Calculations on H2S adsorbed on bare AlN(10-10) (coverage 1.08 per nm², reacted: split into SH (on Al) and H (on N), 1 S-H bond opened) with RPBE-D3//r2SCAN+rVV10 (remark: not checked against measurements) yield an E_ads for reactive adsorption from the gas phase (negative if exothermic) of -2.76 eV. Calculations on COS/Co(0001), clean surface (coverage 1.19 per nm², reacted: split into CO (on Co) and S (on Co), 1 S-C bond opened) with r2SCAN+rVV10 (remark: this method missed its lab check; other products may be lower) yield an E_ads for reactive adsorption from the gas phase (negative if exothermic) of -3.34 eV. Calculations on MoCl5 on a (2×2)-O overlayer at fcc hollows on Ir(111), θ_O = 1/4 ML (coverage 0.98 per nm², reacted: split into MoCl4 (on Ir and O) and Cl (on Ir), 1 Mo-Cl bond opened) with rev-vdW-DF2 (remark: not checked against measurements; other products may be lower) yield an E_ads for reactive adsorption from the gas phase (negative if exothermic) of -3.79 eV. Calculations on O3 adsorbed on bare In0.5Ga0.5As(110) (coverage 0.69 per nm², reacted: split into O2 (on As and Ga) and O (on As and Ga), 1 O-O bond opened) with rev-vdW-DF2//r2SCAN+rVV10 (remark: the same calculation in r2SCAN+rVV10 missed its lab check; the alloy is an ordered stand-in; other products may be lower) yield an E_ads for reactive adsorption from the gas phase (negative if exothermic) of -4.39 eV. With r2SCAN+rVV10, we obtain for MoOCl4 adsorbed on W(110), with half a layer of O in threefold hollows (2×1) (coverage 0.88 per nm², reacted: split into MoOCl3 (on O and W) and Cl (on W), 1 Mo-Cl bond opened) (remark: not checked against measurements; other products may be lower) an E_ads for reactive adsorption from the gas phase (negative if exothermic) of -3.72 eV. Calculations on XeF2 over fluorinated m-HfO2(001) (7.6 F_br per nm²) (coverage 0.95 per nm², reacted: split into Xe (unbound) and 2 × F (on Hf), 2 Xe-F bonds opened) with rev-vdW-DF2//r2SCAN+rVV10 (remark: not checked against measurements; one of several forms of this termination; the surface is metastable, as it has a lower form; other products may be lower) yield an E_ads for reactive adsorption from the gas phase (negative if exothermic) of -0.91 eV. With r2SCAN+rVV10, we obtain for N2O on an unpassivated Si0.5Ge0.5(100) film surface, buckled dimers, primitive (2×2) reconstruction (coverage 0.82 per nm², reacted: split into N2 (unbound) and O (on Si), 1 N-O bond opened) (remark: this method missed its lab check; one random arrangement of the alloy; other products may be lower) an E_ads for reactive adsorption from the gas phase (negative if exothermic) of -4.37 eV. With rev-vdW-DF2//r2SCAN+rVV10, we obtain for H2O on a-Si3N4 with 4.3 F and 4.3 NH per nm² (coverage 0.86 per nm², reacted: split into OH (on Si) and H (on N), 1 O-H bond opened) (remark: not checked against measurements; one small patch, and a learned potential made the glass; the surface is metastable, as it has a lower form; other products may be lower) an E_ads for reactive adsorption from the gas phase (negative if exothermic) of -1.49 eV.